Cs2RbInF6 in #225 / DFT (PBE) / lowest zone-center optical phonon frequency (negative if imaginary) -55.22 1/cm
CoPd2Si6 in P-3m1 / MACE-MPA-0 (machine-learned potential) (remark: doubtful: it relaxed to a cell whose proportions differ from the given one's by over 8%) / lowest zone-center optical phonon frequency (negative if imaginary) 22.37 1/cm
ordered CsSnCl1.5Br1.5 in #115 / MACE-MPA-0+D3(BJ) (machine-learned potential) / lowest zone-center optical phonon frequency (negative if imaginary) -59.32 1/cm
CsAgO in I4/mmm / PET-MAD-S 1.6 (machine-learned potential) / lowest zone-center optical phonon frequency (negative if imaginary) 32.91 1/cm
OsAl2 in #139, (001) plane strained biaxially by +1.6% / r2SCAN meta-GGA / lowest zone-center optical phonon frequency (negative if imaginary) 240.0 1/cm
ordered GaP0.5As0.5 in #156, fixed In2PAs cell / SevenNet-0 (machine-learned potential) / lowest zone-center optical phonon frequency (negative if imaginary) 52.76 1/cm
Zr4Mo2CN in #164 / PET-MAD-S 1.6 (machine-learned potential) / lowest zone-center optical phonon frequency (negative if imaginary) -59.45 1/cm
Co2ZnAs in Fm-3m / MACE-MPA-0 (machine-learned potential) / lowest zone-center optical phonon frequency (negative if imaginary) 150.2 1/cm